Simulation summary

triclinic Tl₂ZnNp₃O₁₂ [P-1, no. 2] was studied in r2SCAN+U, where its principal component of the electric field gradient at the thallium site equals 5.20 ×10²¹ V/m², its ηQ(Tl) equals 0.55, its principal component of the electric field gradient at the zinc site equals -3.06 ×10²¹ V/m², its ηQ(Zn) equals 0.58, its absolute value of the nuclear quadrupole coupling constant of zinc equals 9.04 MHz and its highest nuclear quadrupole resonance frequency of zinc equals 2.57 MHz.
Within r²SCAN, tetragonal Rh₂MnAl [P4/mmm, no. 123] is found to have a principal component of the electric field gradient at the aluminum site of -0.45 ×10²¹ V/m², a ηQ(Al) of 0.03, an absolute value of the nuclear quadrupole coupling constant of aluminum of 1.60 MHz and a highest nuclear quadrupole resonance frequency of aluminum of 0.479 MHz.
cubic PdCu₄Au [F-43m, no. 216] was studied in r²SCAN, where its principal component of the electric field gradient at the palladium site equals 0.00 ×10²¹ V/m², its principal component of the electric field gradient at the copper site equals -0.50 ×10²¹ V/m², its ηQ(Cu) equals 0.00, its absolute value of the nuclear quadrupole coupling constant of copper equals 2.68 MHz, its highest nuclear quadrupole resonance frequency of copper equals 1.34 MHz and its principal component of the electric field gradient at the gold site equals 0.00 ×10²¹ V/m².
Within r2SCAN+rVV10, orthorhombic C₇H₇NO₄Se [P2₁2₁2₁, no. 19] is found to have a principal component of the electric field gradient at the nitrogen site of -6.23 ×10²¹ V/m², a ηQ(N) of 0.32, an absolute value of the nuclear quadrupole coupling constant of nitrogen of 3.08 MHz, a highest nuclear quadrupole resonance frequency of nitrogen of 2.55 MHz, a principal component of the electric field gradient at the selenium site of -39.1 ×10²¹ V/m² and a ηQ(Se) of 0.53.
rhombohedral LaYPS [R3m, no. 160] was studied in r²SCAN, where its principal component of the electric field gradient at the phosphorus site equals 0.50 ×10²¹ V/m², its ηQ(P) equals 0.00, its principal component of the electric field gradient at the sulfur site equals -0.82 ×10²¹ V/m², its ηQ(S) equals 0.00, its absolute value of the nuclear quadrupole coupling constant of sulfur equals 1.37 MHz and its highest nuclear quadrupole resonance frequency of sulfur equals 0.684 MHz.
tetragonal K₃Mg₂F₇ [I4/mmm, no. 139] was studied in r²SCAN, where its principal component of the electric field gradient at the magnesium site equals -0.124 ×10²¹ V/m², its ηQ(Mg) equals 0.00, its absolute value of the nuclear quadrupole coupling constant of magnesium equals 0.594 MHz and its highest nuclear quadrupole resonance frequency of magnesium equals 0.178 MHz.
Within r²SCAN, TaNi9Sn2 [P4/mmm] is found to have a principal component of the electric field gradient at the tantalum site of 4.69 ×10²¹ V/m², a ηQ(Ta) of 0.00, an absolute value of the nuclear quadrupole coupling constant of tantalum of 360 MHz, a highest nuclear quadrupole resonance frequency of tantalum of 77.1 MHz, a principal component of the electric field gradient at the tin site of 1.27 ×10²¹ V/m² and a ηQ(Sn) of 0.00.
Ta2Rh2InSb [I-42d] was studied in r²SCAN, where its principal component of the electric field gradient at the indium site equals -1.02 ×10²¹ V/m², its ηQ(In) equals 0.00, its absolute value of the nuclear quadrupole coupling constant of indium equals 19.0 MHz, its highest nuclear quadrupole resonance frequency of indium equals 3.17 MHz, its principal component of the electric field gradient at the antimony site equals 1.28 ×10²¹ V/m² and its ηQ(Sb) equals 0.00.
tetragonal Ag₃AlTe₄ [I-42m, no. 121] was studied in r2SCAN+rVV10, where its principal component of the electric field gradient at the aluminum site equals -0.12 ×10²¹ V/m², its ηQ(Al) equals 0.00, its absolute value of the nuclear quadrupole coupling constant of aluminum equals 0.415 MHz, its highest nuclear quadrupole resonance frequency of aluminum equals 0.124 MHz, its principal component of the electric field gradient at the tellurium site equals -6.36 ×10²¹ V/m² and its ηQ(Te) equals 0.79.
tetragonal YMnIrGe₂ [I-4m2, no. 119] was studied in r²SCAN, where its principal component of the electric field gradient at the germanium site equals 5.39 ×10²¹ V/m², its ηQ(Ge) equals 0.87, its absolute value of the nuclear quadrupole coupling constant of germanium equals 25.5 MHz and its highest nuclear quadrupole resonance frequency of germanium equals 3.98 MHz.
rhombohedral SrLaSbTe [R3m, no. 160] was studied in r2SCAN+rVV10, where its principal component of the electric field gradient at the strontium site equals -0.21 ×10²¹ V/m², its ηQ(Sr) equals 0.00, its absolute value of the nuclear quadrupole coupling constant of strontium equals 1.58 MHz, its highest nuclear quadrupole resonance frequency of strontium equals 0.264 MHz, its principal component of the electric field gradient at the lanthanum site equals 1.42 ×10²¹ V/m² and its ηQ(La) equals 0.00.
Within r2SCAN+U, AgCoPuCl6 [P-31c] is found to have a principal component of the electric field gradient at the chlorine site of -7.88 ×10²¹ V/m², a ηQ(Cl) of 0.74, an absolute value of the nuclear quadrupole coupling constant of chlorine of 15.6 MHz and a highest nuclear quadrupole resonance frequency of chlorine of 8.46 MHz.
Within r²SCAN, monoclinic Hf₄Ni₂SbP [Pm, no. 6] is found to have a principal component of the electric field gradient at the antimony site of 3.03 ×10²¹ V/m², a ηQ(Sb) of 0.10, an absolute value of the nuclear quadrupole coupling constant of antimony of 39.8 MHz, a highest nuclear quadrupole resonance frequency of antimony of 11.9 MHz, a principal component of the electric field gradient at the phosphorus site of 1.09 ×10²¹ V/m² and a ηQ(P) of 0.88.
orthorhombic K₂HgBr₂Cl₂ [Pbam, no. 55] was studied in r2SCAN+rVV10, where its principal component of the electric field gradient at the potassium site equals -0.90 ×10²¹ V/m², its ηQ(K) equals 0.00, its absolute value of the nuclear quadrupole coupling constant of potassium equals 1.31 MHz, its highest nuclear quadrupole resonance frequency of potassium equals 0.655 MHz, its principal component of the electric field gradient at the bromine site equals -13.7 ×10²¹ V/m² and its ηQ(Br) equals 0.41.
rhombohedral PdPtCu₂ [R3m, no. 160] was studied in r²SCAN, where its principal component of the electric field gradient at the palladium site equals 0.84 ×10²¹ V/m², its ηQ(Pd) equals 0.00, its absolute value of the nuclear quadrupole coupling constant of palladium equals 13.4 MHz and its highest nuclear quadrupole resonance frequency of palladium equals 4.01 MHz.
Ra2CaRuO6 [Fm-3m] was studied in r²SCAN, where its principal component of the electric field gradient at the ruthenium site equals -6.38 ×10²¹ V/m², its ηQ(Ru) equals 0.00, its absolute value of the nuclear quadrupole coupling constant of ruthenium equals 70.9 MHz, its highest nuclear quadrupole resonance frequency of ruthenium equals 21.3 MHz, its principal component of the electric field gradient at the oxygen site equals 4.17 ×10²¹ V/m² and its ηQ(O) equals 0.50.
monoclinic CuCrHfS₄ [Cm, no. 8] was studied in r²SCAN, where its principal component of the electric field gradient at the copper site equals -3.20 ×10²¹ V/m², its ηQ(Cu) equals 0.00, its absolute value of the nuclear quadrupole coupling constant of copper equals 17.0 MHz, its highest nuclear quadrupole resonance frequency of copper equals 8.52 MHz, its principal component of the electric field gradient at the chromium site equals -1.90 ×10²¹ V/m² and its ηQ(Cr) equals 0.32.
Within r2SCAN+rVV10, monoclinic Y₄SiTeSe₂ [P2/m, no. 10] is found to have a principal component of the electric field gradient at the silicon site of 0.22 ×10²¹ V/m², a ηQ(Si) of 0.46, a principal component of the electric field gradient at the tellurium site of 3.00 ×10²¹ V/m² and a ηQ(Te) of 0.66.
Within r²SCAN, cubic La₁₂Rh₆In [Im-3, no. 204] is found to have a principal component of the electric field gradient at the indium site of 0.00 ×10²¹ V/m².
rhombohedral LiAg₂RhBr₆ [R3, no. 146] was studied in r2SCAN+rVV10, where its principal component of the electric field gradient at the lithium site equals 0.033 ×10²¹ V/m², its ηQ(Li) equals 0.00, its absolute value of the nuclear quadrupole coupling constant of lithium equals 0.032 MHz, its highest nuclear quadrupole resonance frequency of lithium equals 0.016 MHz, its principal component of the electric field gradient at the rhodium site equals 1.04 ×10²¹ V/m² and its ηQ(Rh) equals 0.00.
Within r²SCAN, hexagonal Sc₂Ni₃Ge [P6₃/mmc, no. 194] is found to have a principal component of the electric field gradient at the scandium site of -0.60 ×10²¹ V/m², a ηQ(Sc) of 0.00, an absolute value of the nuclear quadrupole coupling constant of scandium of 3.17 MHz, a highest nuclear quadrupole resonance frequency of scandium of 0.678 MHz, a principal component of the electric field gradient at the nickel site of -1.65 ×10²¹ V/m² and a ηQ(Ni) of 0.81.
Within r²SCAN, hexagonal Ta₆FeAs₂ [P-62m, no. 189] is found to have a principal component of the electric field gradient at the iron site of -0.94 ×10²¹ V/m², a ηQ(Fe) of 0.00 and a principal component of the electric field gradient at the arsenic site of -0.03 ×10²¹ V/m².
Within r2SCAN+rVV10, tetragonal AgSbCl₆ [P4₂/m, no. 84] is found to have a principal component of the electric field gradient at the silver site of 3.81 ×10²¹ V/m², a ηQ(Ag) of 0.00, a principal component of the electric field gradient at the antimony site of -3.07 ×10²¹ V/m², a ηQ(Sb) of 0.07, an absolute value of the nuclear quadrupole coupling constant of antimony of 40.3 MHz and a highest nuclear quadrupole resonance frequency of antimony of 12.1 MHz.
monoclinic Ag₂CrO₂(PO₄) [C2/m, no. 12] was studied in r2SCAN+U, where its principal component of the electric field gradient at the silver site equals -10.9 ×10²¹ V/m², its ηQ(Ag) equals 0.50, its principal component of the electric field gradient at the chromium site equals -4.07 ×10²¹ V/m², its ηQ(Cr) equals 0.76, its absolute value of the nuclear quadrupole coupling constant of chromium equals 14.8 MHz and its highest nuclear quadrupole resonance frequency of chromium equals 8.07 MHz.
tetragonal LuZnSn₂ [P4/nmm, no. 129] was studied in r²SCAN, where its principal component of the electric field gradient at the zinc site equals -1.55 ×10²¹ V/m², its ηQ(Zn) equals 0.00, its absolute value of the nuclear quadrupole coupling constant of zinc equals 4.56 MHz and its highest nuclear quadrupole resonance frequency of zinc equals 1.37 MHz.
orthorhombic ordered BaGe₀.₅Si₀.₅ [Amm2, no. 38] was studied in r²SCAN, where its principal component of the electric field gradient at the germanium site equals -9.89 ×10²¹ V/m², its ηQ(Ge) equals 0.83, its absolute value of the nuclear quadrupole coupling constant of germanium equals 46.9 MHz, its highest nuclear quadrupole resonance frequency of germanium equals 7.36 MHz, its principal component of the electric field gradient at the silicon site equals -4.06 ×10²¹ V/m² and its ηQ(Si) equals 0.89.
C18H20O8P2Pb [C2] was studied in r2SCAN+rVV10, where its principal component of the electric field gradient at the lead site equals -12.3 ×10²¹ V/m², its ηQ(Pb) equals 0.35, its principal component of the electric field gradient at the phosphorus site equals -1.65 ×10²¹ V/m² and its ηQ(P) equals 0.93.
tetragonal NbNi₆Te₂ [I4mm, no. 107] was studied in r²SCAN, where its principal component of the electric field gradient at the niobium site equals 0.51 ×10²¹ V/m², its ηQ(Nb) equals 0.00, its absolute value of the nuclear quadrupole coupling constant of niobium equals 3.92 MHz and its highest nuclear quadrupole resonance frequency of niobium equals 0.654 MHz.
Within r²SCAN, TeO3 [P6322] is found to have a principal component of the electric field gradient at the tellurium site of -4.92 ×10²¹ V/m², a ηQ(Te) of 0.00, a principal component of the electric field gradient at the oxygen site of 16.9 ×10²¹ V/m², a ηQ(O) of 0.58, an absolute value of the nuclear quadrupole coupling constant of oxygen of 10.5 MHz and a highest nuclear quadrupole resonance frequency of oxygen of 2.97 MHz.
Within r2SCAN+rVV10, monoclinic Ba₃Ag₂Bi₄ [C2/m, no. 12] is found to have a principal component of the electric field gradient at the silver site of 6.03 ×10²¹ V/m² and a ηQ(Ag) of 0.28.
Within r²SCAN, Mg2NbN3 [C2/m] is found to have a principal component of the electric field gradient at the niobium site of -0.94 ×10²¹ V/m², a ηQ(Nb) of 0.23, an absolute value of the nuclear quadrupole coupling constant of niobium of 7.26 MHz and a highest nuclear quadrupole resonance frequency of niobium of 1.21 MHz.
Within r2SCAN+rVV10, triclinic C₁₂H₂₂Cl₂MgN₁₀O₆ [P-1, no. 2] is found to have a principal component of the electric field gradient at the magnesium site of 0.71 ×10²¹ V/m², a ηQ(Mg) of 0.77, an absolute value of the nuclear quadrupole coupling constant of magnesium of 3.43 MHz, a highest nuclear quadrupole resonance frequency of magnesium of 0.943 MHz, a principal component of the electric field gradient at the chlorine site of -2.48 ×10²¹ V/m² and a ηQ(Cl) of 0.48.